Calculations on Ge7Sb (space group R3m) with DFT (PBEsol) (remark: doubtful: the cell and its end members may not have kept one structure) yield an enthalpy of mixing ΔH_mix with respect to pure R-3m antimony and R-3m germanium of 40.16 meV atom⁻¹.
With MACE-MPA-0 (machine-learned potential), we obtain for Ge5Sb3 (space group Pm-3m) (remark: doubtful: the cell and its end members may not have kept one structure) an enthalpy of mixing ΔH_mix with respect to pure R-3m antimony and R-3m germanium of 35.12 meV atom⁻¹.